Calculated properties

Crystal, Space group, System, Functional, Result
orthorhombic Sc3AlO, "Pmmm, orthorhombic", -, r²SCAN, a-axis length 3.269 Å; lattice parameter b 4.255 Å; c 6.162 Å; density ρ 3.446 g/cc; mean distance to the closest neighbouring atom 2.365 Å; average nearest-neighbor distance around Al (CN = 16) 3.277 Å
Ga2Al2NP3, R3m, "neutral P vacancy (next to 1 Al and 3 Ga), 32-atom cell", r²SCAN, average outward displacement of the defect's nearest neighbors -0.144 Å; maximum atomic displacement in the host lattice 0.225 Å